Simulation summary

## a-SiO2 surface at a coverage of 4.1 OH/nm², band of the bend of OH bonded to Si (mixed with the Si-O stretch of OH bonded to Si; motion of the slab's own bonds; the lower in wavenumber of 2 such; one mode per cell) at the reacting site after the step O-H* + Si(nPr)(OMe)3 → O-Si(OMe)3* + C3H8, 1.5 nm² supercell
r²SCAN+rVV10 results
remark: such values missed their lab check in r2SCAN+rVV10; one small patch, and a learned potential made the glass; the product may have lower forms
wave number (harmonic): 1064 cm^-1